{"formula": "tetragonal AuCoBa2N", "sg": "P4/mmm, #123", "xc": "r²SCAN+rVV10", "average volume per atom [Å^3/atom]": 23.0}
{"formula": "monoclinic SnCsFBr2", "sg": "P21/m, #11", "case": "at 6 GPa", "xc": "MACE-MPA-0 (machine-learned potential)", "average volume per atom [Å^3/atom]": 26.3}